When Sb4SeTe5 (P2/m) is calculated with MACE-MPA-0+D3(BJ) (machine-learned potential), the formation energy is -0.17 eV per atom.